DFT results

At the PBEsol on r2SCAN+rVV10 geometries level, a free-standing (011) film of 8 cation layers cut from polar orthorhombic (Pca21) Hf0.5Zr0.5O2 (polar axis c, Hf and Zr in alternate planes, with 2 × (OH⁻ added on the positive face and H⁺ added on the negative face) per 37 Å² cell) (remark: not checked against measurements; includes the effect of the field from its faces' net charge; the bare film is only metastable; it may have no barrier to the lower form; only metastable) shows a reaction energy relative to the bare film per pair of charges added to the surfaces, with uptake of H2O (negative if favorable) of -1.618 eV.